{"formula": "Na2LiAg2AuC6", "sg": "C2", "xc": "vdW-DF2", "mean atomic volume [Å³ per atom]": 20.6}